Relaxed structures from a DFT study of As on Si's site at the C core of the Lomer edge dislocation in SiC (F-43m)

They can include metastable forms and reference structures, such as a clean host or a free molecule. Learned potentials proposed many of the starting structures, and made any amorphous part.

The defect in the dipole's cell (AsC280Si279, charge -1), relaxed in r2SCAN:
560
Lattice="15.3561 -15.482 -1.5404 15.3562 15.482 1.5401 0 0 12.3218" pbc="T T T"
Si 15.313 -13.817 -0.002
C 16.972 -12.721 0
C 13.921 -12.643 0.002
Si 15.754 -9.39 0.003
Si 18.83 -9.442 0.002
Si 12.739 -9.319 0.001
Si 9.731 -9.209 0.001
C 20.432 -8.357 0.002
C 14.278 -8.261 0.002
C 17.318 -8.299 0.003
C 8.189 -8.195 0.001
C 11.271 -8.205 0.002
Si 6.649 -5.162 0
Si 9.726 -5.162 0
Si 12.734 -5.072 0
Si 15.73 -4.989 0
Si 18.818 -4.951 0.001
Si 21.957 -4.895 0.009
Si 25.112 -4.883 0.001
C 8.188 -4.177 0
C 5.179 -4.059 0
C 11.196 -4.058 0
C 14.162 -3.905 0
C 17.211 -3.86 0
C 20.331 -3.798 0.003
C 26.747 -3.797 0.002
C 23.514 -3.726 0.011
Si 7.038 -1.04 0
Si 9.337 -1.039 0
Si 4.177 -0.676 0
Si 12.196 -0.676 0
Si 1.123 -0.578 -0.003
Si 15.248 -0.582 0
Si 18.352 -0.515 -0.001
Si 28.728 -0.506 -0.009
Si 21.542 -0.37 0.001
Si 25.555 -0.365 0.007
C 15.068 -14.902 1.541
Si 14.077 -11.562 1.541
Si 17.123 -11.63 1.54
C 18.761 -10.561 1.54
C 15.668 -10.484 1.54
C 12.679 -10.371 1.541
Si 8.188 -7.184 1.541
Si 11.273 -7.186 1.541
Si 14.288 -7.195 1.541
Si 17.328 -7.19 1.541
Si 20.433 -7.209 1.543
Si 23.543 -7.21 1.542
C 6.641 -6.176 1.541
C 9.734 -6.175 1.541
C 12.777 -6.116 1.541
C 15.788 -6.08 1.541
C 18.867 -6.075 1.542
C 21.981 -6.049 1.546
Si 8.187 -3.174 1.541
Si 5.25 -3.016 1.541
Si 11.124 -3.016 1.541
Si 14.04 -2.821 1.54
Si 17.096 -2.759 1.54
Si 20.256 -2.67 1.54
Si 26.832 -2.668 1.539
Si 23.54 -2.549 1.536
C 6.772 -2.049 1.541
C 9.603 -2.048 1.541
C 3.931 -1.758 1.54
C 12.444 -1.758 1.54
C 15.463 -1.669 1.54
C 18.557 -1.611 1.54
C 28.528 -1.608 1.538
C 21.768 -1.483 1.542
C 25.319 -1.485 1.544
Si 6.234 1.436 1.54
Si 10.14 1.436 1.541
Si 3.047 1.599 1.54
Si 13.327 1.599 1.54
Si 16.417 1.663 1.54
Si 19.438 1.758 1.54
Si 27.654 1.76 1.534
Si 22.258 2.08 1.539
Si 24.84 2.08 1.538
C 8.191 2.409 1.541
C 4.783 2.656 1.54
C 11.595 2.655 1.54
C 14.762 2.758 1.541
C 17.814 2.831 1.541
C 20.703 3.046 1.541
C 26.389 3.05 1.541
C 23.548 3.316 1.539
Si 6.623 5.944 1.541
Si 9.754 5.946 1.541
Si 12.903 6.041 1.541
Si 15.983 6.087 1.54
Si 18.993 6.164 1.542
Si 22.006 6.271 1.54
C 8.188 7.107 1.542
C 11.3 7.128 1.541
C 14.417 7.179 1.54
C 17.454 7.219 1.541
C 20.463 7.273 1.541
Si 18.996 10.411 1.541
Si 12.908 10.535 1.541
Si 15.996 10.498 1.539
C 14.515 11.627 1.538
C 17.568 11.576 1.541
Si 15.313 -13.817 3.083
C 16.972 -12.721 3.081
C 13.921 -12.644 3.079
Si 15.754 -9.391 3.078
Si 18.829 -9.443 3.08
Si 12.739 -9.319 3.081
Si 9.731 -9.209 3.08
C 20.43 -8.359 3.08
C 14.278 -8.261 3.08
C 17.318 -8.3 3.078
C 8.189 -8.195 3.08
C 11.271 -8.206 3.08
Si 6.649 -5.162 3.081
Si 9.726 -5.162 3.081
Si 12.735 -5.072 3.081
Si 15.732 -4.988 3.081
Si 18.822 -4.949 3.081
Si 21.966 -4.887 3.081
Si 25.121 -4.882 3.081
C 8.188 -4.176 3.081
C 5.179 -4.059 3.081
C 11.196 -4.058 3.081
C 14.163 -3.905 3.081
C 17.214 -3.859 3.081
C 20.339 -3.793 3.081
C 26.749 -3.794 3.081
C 23.542 -3.7 3.081
Si 7.037 -1.04 3.081
Si 9.337 -1.039 3.081
Si 4.176 -0.676 3.081
Si 12.197 -0.676 3.081
Si 1.122 -0.58 3.081
Si 15.25 -0.582 3.081
Si 18.355 -0.516 3.081
Si 28.73 -0.513 3.081
Si 21.553 -0.37 3.081
Si 25.54 -0.37 3.081
C 5.898 0.377 3.081
C 10.477 0.377 3.081
C 2.8 0.517 3.081
C 13.575 0.516 3.081
C 16.663 0.577 3.081
C 19.759 0.673 3.081
C 27.329 0.678 3.081
C 22.727 1.064 3.081
C 24.365 1.065 3.081
Si 8.189 3.577 3.081
Si 4.908 3.761 3.081
Si 11.468 3.762 3.081
Si 14.608 3.851 3.081
Si 17.658 3.919 3.081
Si 20.612 4.097 3.081
Si 26.482 4.099 3.081
Si 23.548 4.281 3.081
C 6.598 4.781 3.081
C 9.78 4.782 3.081
C 12.972 4.921 3.081
C 16.067 4.994 3.081
C 19.055 5.107 3.081
C 22.017 5.265 3.081
C 25.075 5.269 3.081
Si 11.296 8.279 3.081
Si 14.406 8.291 3.081
Si 17.443 8.289 3.08
Si 20.46 8.294 3.081
C 9.742 9.441 3.082
C 12.865 9.406 3.081
C 15.943 9.402 3.08
C 18.955 9.363 3.081
Si 14.632 12.729 3.079
Si 17.689 12.663 3.08
C 16.267 13.815 3.08
C 15.07 -14.899 4.624
Si 17.13 -11.626 4.62
Si 14.092 -11.549 4.616
C 18.766 -10.559 4.62
C 15.679 -10.474 4.613
C 12.682 -10.37 4.618
Si 8.188 -7.185 4.621
Si 11.273 -7.188 4.621
Si 14.288 -7.196 4.621
Si 17.327 -7.192 4.62
Si 20.433 -7.21 4.618
Si 23.543 -7.211 4.619
C 6.641 -6.177 4.621
C 9.735 -6.176 4.621
C 12.778 -6.118 4.621
C 15.788 -6.081 4.62
C 18.866 -6.076 4.619
C 21.981 -6.049 4.616
Si 8.187 -3.174 4.621
Si 5.25 -3.016 4.621
Si 11.124 -3.016 4.621
Si 14.04 -2.821 4.621
Si 17.096 -2.759 4.621
Si 20.256 -2.67 4.622
Si 26.832 -2.668 4.622
Si 23.54 -2.549 4.625
C 6.772 -2.049 4.621
C 9.603 -2.048 4.621
C 3.931 -1.758 4.621
C 12.444 -1.758 4.621
C 15.463 -1.669 4.621
C 18.557 -1.611 4.621
C 28.528 -1.608 4.623
C 21.768 -1.483 4.62
C 25.319 -1.485 4.617
Si 6.234 1.435 4.621
Si 10.14 1.436 4.621
Si 3.047 1.599 4.622
Si 13.327 1.599 4.621
Si 16.417 1.663 4.621
Si 19.438 1.758 4.621
Si 27.653 1.76 4.628
Si 22.258 2.08 4.623
Si 24.84 2.08 4.623
C 8.191 2.409 4.621
C 4.783 2.656 4.621
C 11.595 2.655 4.621
C 14.762 2.758 4.621
C 17.814 2.831 4.621
C 20.703 3.046 4.621
C 26.389 3.05 4.621
C 23.548 3.316 4.623
Si 6.623 5.943 4.621
Si 9.754 5.945 4.621
Si 12.904 6.04 4.621
Si 15.983 6.087 4.621
Si 18.993 6.164 4.62
Si 22.006 6.271 4.621
C 8.188 7.106 4.621
C 11.301 7.127 4.621
C 14.418 7.178 4.621
C 17.454 7.219 4.62
C 20.463 7.272 4.621
Si 18.996 10.411 4.621
Si 12.91 10.535 4.621
Si 15.998 10.497 4.621
C 14.516 11.625 4.621
C 17.568 11.577 4.621
C 13.955 -12.61 6.141
C 23.514 -3.726 6.15
Si 15.326 -13.806 6.166
C 16.987 -12.715 6.16
Si 15.755 -9.392 6.159
Si 18.832 -9.442 6.16
Si 12.741 -9.321 6.161
Si 9.732 -9.21 6.162
C 20.433 -8.356 6.159
C 14.279 -8.263 6.161
C 17.319 -8.3 6.16
C 8.189 -8.196 6.161
C 11.272 -8.207 6.161
Si 6.649 -5.163 6.161
Si 9.726 -5.163 6.161
Si 12.734 -5.073 6.161
Si 15.73 -4.989 6.161
Si 18.818 -4.951 6.16
Si 21.957 -4.895 6.153
Si 25.112 -4.883 6.161
C 8.188 -4.177 6.161
C 5.179 -4.059 6.161
C 11.196 -4.059 6.161
C 14.162 -3.906 6.161
C 17.211 -3.86 6.161
C 20.331 -3.799 6.159
C 26.747 -3.797 6.16
Si 7.038 -1.04 6.161
Si 9.337 -1.039 6.161
Si 4.177 -0.676 6.162
Si 12.196 -0.676 6.161
Si 1.123 -0.578 6.164
Si 15.248 -0.582 6.161
Si 18.352 -0.515 6.162
Si 28.728 -0.506 6.17
Si 21.542 -0.37 6.16
Si 25.554 -0.365 6.154
C 5.901 0.378 6.162
C 10.477 0.377 6.161
C 2.803 0.518 6.162
C 13.574 0.516 6.161
C 16.661 0.578 6.161
C 19.756 0.676 6.16
C 27.333 0.688 6.168
C 22.725 1.062 6.166
C 24.366 1.057 6.164
Si 8.191 3.578 6.161
Si 4.912 3.763 6.161
Si 11.468 3.762 6.161
Si 14.607 3.852 6.161
Si 17.656 3.919 6.161
Si 20.606 4.103 6.157
Si 26.484 4.098 6.164
Si 23.553 4.282 6.164
C 6.6 4.782 6.161
C 9.781 4.783 6.161
C 12.971 4.922 6.161
C 16.066 4.994 6.161
C 19.051 5.111 6.159
C 22.018 5.265 6.162
C 25.078 5.271 6.159
Si 11.296 8.279 6.161
Si 14.406 8.291 6.161
Si 17.443 8.288 6.161
Si 20.46 8.294 6.161
C 9.742 9.441 6.16
C 12.865 9.406 6.161
C 15.943 9.402 6.162
C 18.955 9.363 6.161
Si 14.632 12.729 6.163
Si 17.689 12.663 6.162
C 16.267 13.815 6.162
C 25.275 -1.585 7.587
C 15.119 -14.891 7.701
Si 14.093 -11.554 7.701
Si 17.134 -11.625 7.701
C 18.769 -10.556 7.701
C 15.68 -10.476 7.701
C 12.684 -10.372 7.701
Si 8.189 -7.185 7.702
Si 11.274 -7.189 7.701
Si 14.288 -7.197 7.701
Si 17.327 -7.192 7.701
Si 20.433 -7.208 7.7
Si 23.542 -7.21 7.7
C 6.642 -6.177 7.701
C 9.735 -6.177 7.701
C 12.778 -6.118 7.701
C 15.787 -6.082 7.701
C 18.866 -6.076 7.701
C 21.979 -6.048 7.697
Si 8.188 -3.175 7.701
Si 5.251 -3.017 7.701
Si 11.124 -3.017 7.701
Si 14.038 -2.822 7.701
Si 17.09 -2.759 7.702
Si 20.24 -2.67 7.697
Si 26.844 -2.662 7.699
Si 23.494 -2.569 7.699
C 6.773 -2.049 7.701
C 9.604 -2.049 7.701
C 3.934 -1.758 7.702
C 12.443 -1.758 7.702
C 15.459 -1.669 7.701
C 18.547 -1.611 7.702
C 28.525 -1.6 7.709
C 21.738 -1.49 7.686
Si 6.24 1.437 7.702
Si 10.139 1.437 7.702
Si 3.057 1.603 7.703
Si 13.325 1.599 7.702
Si 16.414 1.664 7.702
Si 19.434 1.76 7.703
Si 27.696 1.787 7.729
Si 22.244 2.103 7.69
Si 24.856 2.058 7.703
C 8.193 2.409 7.701
C 4.79 2.658 7.701
C 11.595 2.656 7.702
C 14.76 2.759 7.701
C 17.81 2.833 7.701
C 20.69 3.058 7.694
C 26.393 3.052 7.699
C 23.56 3.31 7.702
Si 6.624 5.945 7.701
Si 9.754 5.946 7.701
Si 12.903 6.041 7.701
Si 15.983 6.087 7.702
Si 18.993 6.163 7.701
Si 22.006 6.27 7.702
C 8.189 7.108 7.7
C 11.3 7.128 7.701
C 14.417 7.179 7.702
C 17.454 7.219 7.701
C 20.463 7.272 7.702
Si 18.996 10.41 7.701
Si 12.908 10.535 7.701
Si 15.997 10.498 7.703
C 14.515 11.627 7.704
C 17.568 11.576 7.701
Si 15.326 -13.806 9.237
C 16.987 -12.714 9.243
Si 15.755 -9.392 9.243
Si 18.832 -9.441 9.242
Si 12.741 -9.321 9.242
Si 9.732 -9.21 9.241
C 20.433 -8.355 9.242
C 14.279 -8.263 9.242
C 17.319 -8.3 9.243
C 8.189 -8.196 9.242
C 11.272 -8.207 9.242
Si 6.649 -5.162 9.242
Si 9.726 -5.163 9.242
Si 12.734 -5.073 9.242
Si 15.73 -4.99 9.242
Si 18.819 -4.95 9.242
Si 21.96 -4.9 9.242
Si 25.108 -4.887 9.242
C 8.188 -4.177 9.242
C 5.179 -4.059 9.242
C 11.196 -4.059 9.242
C 14.162 -3.906 9.242
C 17.21 -3.861 9.242
C 20.332 -3.794 9.242
C 26.74 -3.784 9.242
C 23.523 -3.742 9.242
Si 7.042 -1.041 9.242
Si 9.338 -1.041 9.242
As 24.659 -0.782 9.242
Si 4.188 -0.675 9.242
Si 12.195 -0.676 9.242
Si 1.145 -0.573 9.242
Si 15.245 -0.582 9.242
Si 18.346 -0.514 9.242
Si 28.722 -0.463 9.242
Si 21.551 -0.377 9.242
C 5.909 0.379 9.242
C 10.477 0.378 9.242
C 2.823 0.52 9.242
C 13.572 0.516 9.242
C 16.656 0.578 9.242
C 19.745 0.676 9.242
C 27.512 0.83 9.242
C 22.646 1.129 9.242
C 24.272 1.088 9.242
Si 8.191 3.578 9.242
Si 4.914 3.764 9.242
Si 11.468 3.762 9.242
Si 14.607 3.852 9.242
Si 17.656 3.919 9.242
Si 20.608 4.101 9.242
Si 26.485 4.095 9.242
Si 23.554 4.279 9.242
C 6.602 4.783 9.242
C 9.781 4.783 9.242
C 12.971 4.922 9.242
C 16.065 4.995 9.242
C 19.052 5.11 9.242
C 22.019 5.263 9.242
C 25.078 5.27 9.242
Si 11.295 8.28 9.241
Si 14.404 8.293 9.242
Si 17.443 8.288 9.242
Si 20.46 8.294 9.242
C 9.742 9.44 9.24
C 12.863 9.409 9.243
C 15.943 9.402 9.242
C 18.955 9.363 9.242
Si 14.63 12.738 9.247
Si 17.69 12.663 9.242
C 16.272 13.815 9.243
C 13.955 -12.61 9.262
C 15.07 -14.899 10.779
Si 17.13 -11.626 10.782
Si 14.092 -11.549 10.787
C 18.767 -10.558 10.783
C 15.679 -10.474 10.79
C 12.682 -10.37 10.785
Si 8.188 -7.185 10.782
Si 11.273 -7.188 10.782
Si 14.288 -7.196 10.782
Si 17.327 -7.191 10.783
Si 20.433 -7.208 10.784
Si 23.542 -7.21 10.783
C 6.641 -6.177 10.782
C 9.734 -6.176 10.782
C 12.777 -6.118 10.782
C 15.787 -6.081 10.782
C 18.865 -6.076 10.783
C 21.979 -6.048 10.786
Si 8.188 -3.175 10.782
Si 5.251 -3.017 10.782
Si 11.124 -3.017 10.782
Si 14.038 -2.821 10.782
Si 17.09 -2.759 10.781
Si 20.24 -2.67 10.786
Si 26.844 -2.662 10.784
Si 23.494 -2.569 10.784
C 6.773 -2.049 10.782
C 9.604 -2.049 10.782
C 3.934 -1.758 10.782
C 12.443 -1.758 10.782
C 15.459 -1.669 10.782
C 18.547 -1.611 10.781
C 28.525 -1.6 10.774
C 21.738 -1.49 10.797
Si 6.241 1.437 10.782
Si 10.139 1.437 10.782
Si 3.057 1.603 10.781
Si 13.325 1.599 10.782
Si 16.414 1.664 10.782
Si 19.434 1.76 10.781
Si 27.696 1.787 10.754
Si 22.244 2.103 10.793
Si 24.856 2.058 10.78
C 8.193 2.409 10.782
C 4.79 2.658 10.782
C 11.595 2.656 10.782
C 14.76 2.759 10.782
C 17.81 2.833 10.782
C 20.69 3.058 10.789
C 26.394 3.052 10.784
C 23.56 3.31 10.781
Si 6.624 5.946 10.782
Si 9.754 5.947 10.782
Si 12.903 6.042 10.782
Si 15.983 6.087 10.782
Si 18.993 6.163 10.783
Si 22.006 6.27 10.781
C 8.188 7.108 10.782
C 11.3 7.129 10.782
C 14.417 7.179 10.782
C 17.454 7.219 10.782
C 20.463 7.272 10.782
Si 18.996 10.411 10.782
Si 12.907 10.541 10.782
Si 15.997 10.498 10.782
C 14.515 11.626 10.782
C 17.568 11.576 10.782
C 25.275 -1.585 10.897
C 5.901 0.378 12.322
C 10.477 0.377 12.322
C 2.803 0.518 12.321
C 13.574 0.516 12.322
C 16.661 0.578 12.322
C 19.756 0.676 12.323
C 27.333 0.688 12.315
C 22.725 1.062 12.317
C 24.366 1.057 12.319
Si 8.19 3.578 12.323
Si 4.912 3.763 12.322
Si 11.468 3.762 12.322
Si 14.607 3.852 12.322
Si 17.656 3.919 12.323
Si 20.606 4.103 12.326
Si 26.484 4.098 12.319
Si 23.553 4.282 12.319
C 6.6 4.783 12.323
C 9.78 4.783 12.322
C 12.971 4.922 12.322
C 16.065 4.994 12.322
C 19.051 5.111 12.325
C 22.018 5.265 12.322
C 25.078 5.271 12.324
Si 11.295 8.28 12.323
Si 14.404 8.293 12.322
Si 17.443 8.288 12.322
Si 20.46 8.294 12.322
C 9.742 9.44 12.324
C 12.863 9.409 12.321
C 15.943 9.402 12.322
C 18.955 9.363 12.322
Si 14.63 12.738 12.317
Si 17.69 12.663 12.322
C 16.272 13.815 12.321
